SCAN predicts that lanthanum yttrium indium oxide (LaYIn2O6) (space group P4/mmm) has a calculated band gap of 2.1 eV.

PBE0 gives ScLaOSe2 (space group P4/nmm) a calculated band gap of 1.6 eV.

HISS gives NiPO4 (space group I41/a) (at 6 GPa) (remark: doubtful) a calculated band gap of 2.4 eV.

HSE06+D3(BJ) gives C10H24As2O4 (space group C2/m) a calculated band gap of 4.5 eV.

r2SCAN meta-GGA predicts that manganese iron boride (MnFe3B4) (space group Cm) has a calculated band gap of 0.0 eV.

HSE06 hybrid DFT predicts that nickel germanide (Ni7Ge) (space group P-6m2) (+2.4% biaxial strain in the (0001) plane) (remark: doubtful: the cell isn't fully relaxed) has a calculated band gap of 0.0 eV.

HSE06 hybrid DFT predicts that intermetallic PdCuSn6 (space group R-3) has a calculated band gap of 0.0 eV.

r2SCAN meta-GGA gives potassium thallium iodide (KTlI2) (space group R-3m) (at 6 GPa) a calculated band gap of 3.1 eV.

DFT (PBEsol) gives intermetallic Ag7Cu (space group Fm-3m) a calculated band gap of 0.0 eV.

HSE06 hybrid DFT predicts that intermetallic Zr7Mo (space group P4/mmm) has a calculated band gap of 0.0 eV.

r2SCAN meta-GGA predicts that Hg3Sn3S2Te4 (space group Pm) has a calculated band gap of 0.0 eV.

HSE06 hybrid DFT gives hafnium zirconium vanadium nitride (Hf2ZrVN4) (space group Pmmm) a calculated band gap of 0.0 eV.

rVV10 predicts that CH5NO2 (space group Pc) (at 2 GPa) has a calculated band gap of 4.2 eV.

HSE06 hybrid DFT predicts that ordered TaW0.8Mo0.2 (space group P4/mmm) (+1.5% uniaxial strain along [110]) has a calculated band gap of 0.0 eV.

DFT (PBEsol) predicts that intermetallic PtAu5 (space group P2/m) has a calculated band gap of 0.0 eV.

DFT (PBEsol) predicts that barium tantalum oxide (Ba2TaO4) (space group I4/mmm) (+1.6% uniaxial strain along [001]) has a calculated band gap of 0.0 eV.